Q: What does r²SCAN+rVV10 give for a PdHg(101)/OsAl2(001) junction (remark: this method failed a lab check: work of separation)?
A: The work of separation is 2.86 J/m².

Q: What does r²SCAN+rVV10 give for a PrCd(111)/Pt(111) junction?
A: The work of separation is 3.85 J/m², the shortest distance across is 2.79 Å and the contact potential is -3.25 eV.

Task: estimate the r²SCAN+rVV10 result for a Zn2SnO4(101) [spinel (111)]/ilmenite-type CaSnO3(01-12) junction.
Answer: work of separation 1.66 J/m², shortest distance across 1.93 Å and interface dipole -0.129 eV

Task: estimate the r²SCAN+rVV10 result for an AgAlTe2(101)/HfS2(0001) junction.
Answer: work of separation 0.187 J/m², shortest distance across 3.50 Å and interface dipole -0.121 eV